DFT results

Q: What does HSE06 hybrid DFT give for Cd3HgTe4 in Fmm2 (+0.75% uniaxial strain along [110])?
A: The longest Cd–neighbour distance in the first coordination sphere is 2.846 angstrom.

Task: estimate the HSE06 hybrid DFT result for Cu2ZnCdGa2S6 in P1 (-2.4% biaxial strain in the (001) plane).
Answer: longest Cd–neighbour distance in the first coordination sphere 2.558 angstrom and lattice strain perpendicular to the (001) planes 1.655 %

Q: What does r2SCAN meta-GGA give for Sr2CdGeN in P21/m (-1% biaxial strain in the (001) plane)?
A: The longest Cd–neighbour distance in the first coordination sphere is 2.168 angstrom and the lattice strain perpendicular to the (001) planes is 0.742 %.

Task: estimate the r2SCAN meta-GGA result for CdHgZn2Te4 in Cm (+0.5% biaxial strain in the (001) plane).
Answer: longest Cd–neighbour distance in the first coordination sphere 2.832 angstrom and lattice strain perpendicular to the (001) planes -0.521 %